Simulation summary

Within DFT-r2SCAN, AuPd3Zr8 [P4/mmm, tetragonal] (remark: metallic, and in good metals electrons carry most of the heat) is found to have a Pugh's ratio B/G of 2.62, a longitudinal sound velocity of 4.79 km/s, a transverse speed of sound of 2.41 km/s, an average speed of sound of 2.70 km/s, a θD of 295 K and a lower limit of lattice thermal conductivity of 0.72 W m-1 K-1.